compound & space group & system & theory & remark & result \\
\hline
NbVO4 & Cmmm & +2.25% uniaxial strain along [001] & WC & - & density of states within about 0.2 eV of the Fermi energy 0.662 states/eV per atom; spin polarization P close to the Fermi level 92.82 %; largest on-site spin moment 1.392 Bohr magnetons \\
YTaO$_4$ & P$\bar{4}$m2 & - & LDA & doubtful & effective mass of electrons 0.64 m0 \\
BiFeO$_3$ & P4mm & at 2 GPa & rev-vdW-DF2 & - & ΔV/V -2.265 % \\
Pr3RuNi & P63/m & - & PBE & - & length of lattice vector a 7.796 Å; unit-cell edge length c 4.974 Å \\